Calculated properties

formula  case  method  remark  Cu 2p3/2 binding energy (referenced to the Fermi level, calibrated to one measured line) [eV]  Cu 2p3/2 BE shift from the substrate signal [eV]  Cu 2p3/2 XPS shift due to initial-state effects, measured from the substrate's own peak [eV]  relaxation contribution to the Cu 2p3/2 chemical shift with respect to the substrate peak [eV]
pristine Cu(100)  surface Cu atom (bonded to H and 8 Cu; level with the adsorbate-free surface's top heavy atom; one of 3 alike) beside reacted GeH4 (split into GeH3 (on Cu) and H (on Cu)), surface concentration Γ = 0.99 nm⁻²  r2SCAN ΔSCF on r2SCAN+rVV10 geometries  its lab check passed, but had no case like this; other products may be lower  932.62  -0.19  -0.43  0.24